Computed values

Crystal; Space group; Case; Method; r2SCAN resistivity of a square wire of width 8 nm at 300 K, including any spin-orbit correction [μΩ-cm]
V2CAs; P63/mmc; spin-orbit: if heavy; DFT-r2SCAN; 32.5
SrCoSi₃; I4mm; spin-orbit: if heavy; DFT-r2SCAN; 37.4
Cr₃TcB₈; Pm; spin-orbit: if heavy; DFT-r2SCAN; 17.5
MgAlB₄; P6/mmm; spin-orbit: if heavy; DFT-r2SCAN; 17.6